amorphous InGaO_x (In/Ga = 2/1), In atom (bonded to 5 O; 3.54 Å from the defect) at an O vacancy holding one H (charge +1; as H on metal; the missing O was bonded to 2 In and 1 Ga; nearest metals Ga at 1.9 Å, In at 2.1 Å, In at 2.2 Å, In at 3.4 Å and In at 3.6 Å) by r2SCAN meta-GGA (remark: not checked against measurements; a learned potential made the glass; without the cell's charged background, about 0.2 eV higher per unit of positive charge; with the core hole its sign may differ) -> initial-state In 1s binding-energy shift (relative to its element's mean in the defect-free film) 0.63 eV, initial-state In 1s binding-energy shift (relative to the same atom without the defect) 0.06 eV
amorphous InZnO_x (In/Zn = 5/1), In atom (neighbours O at 2.02, 2.12, 2.15, 2.17 and 2.20 Å; nearest metal In at 3.17 Å; 2.36 Å from the defect) at an O vacancy (charge +2; the missing O was bonded to 4 In; nearest metals In at 2.2 Å, In at 2.2 Å, In at 2.4 Å, In at 2.4 Å and In at 3.0 Å) by r2SCAN meta-GGA (remark: not checked against measurements; a learned potential made the glass; without the cell's charged background, about 0.2 eV higher per unit of positive charge; with the core hole its sign may differ) -> initial-state In 1s binding-energy shift (relative to its element's mean in the defect-free film) -0.08 eV, initial-state In 1s binding-energy shift (relative to the same atom without the defect) 0.28 eV